Simulation summary

Formula & Symmetry & Case & Theory & Remark & Result \\
\hline
ordered Ta$_{0.5}$Nb$_{0.5}$W$_2$ & No. 35 & - & vdW-DF2 & - & formation energy -0.03 eV per atom \\
NbGa3 & I4/mmm & - & BEEF-vdW & - & calculated band gap 0.00 eV \\
MgSe2 & R-3m & +1.2% biaxial strain in the (0001) plane & AM05 & - & volume 25.2 Å³ per atom \\
NbSn$_2$PtSe$_8$ & No. 10 & - & optPBE-vdW & - & formation energy -0.41 eV per atom \\
HfTiCSi & No. 31 & - & HSE12s & - & calculated band gap 0.00 eV \\
TiS & No. 187 & - & PBEsol+DMFT & - & largest lasting moment of a d shell in the paramagnet 0.050 μB; largest instantaneous moment of a d shell 1.580 μB; mass enhancement of the quasiparticles 1.193 \\
L10 AuCu & P4/mmm & -2% uniaxial strain along [100] & PET-OMAD-S (machine-learned potential) & - & energy relative to the unstrained cell 1.660 meV/atom; uniaxial stress, positive in tension -1.933 GPa \\
Ru$_4$Al$_3$Sn & No. 229 & - & SCAN & doubtful: it includes the strain energy of another functional's geometry & energy of mixing from RuAl and RuSn in the Pm-3m structure -2.088 meV/atom \\
Er3Sb2Te & P-3m1 & - & PBEsol & - & volume 29.2 Å³ per atom \\
HfTaW$_2$Si$_2$ & No. 42 & - & AM05 & - & density of states within about 0.2 eV of the Fermi level 0.726 states/eV per atom \\
CaGa$_2$P$_2$O$_7$ & No. 155 & - & r2SCAN & - & volume 14.7 Å³ per atom \\
HfAgGa$_2$ & No. 123 & - & HSE06 & - & lowest optical phonon at the zone centre (negative if imaginary) 86.17 cm⁻¹ \\